{"compound": "PbB2O3F2", "space_group": "P-3", "method": "r2SCAN+rVV10", "shear modulus [GPa]": 38, "Young's modulus [GPa]": 96}
{"compound": "Ba2Ag17", "space_group": "R-3m", "method": "r2SCAN+rVV10", "shear modulus [GPa]": 27, "Young's modulus [GPa]": 73}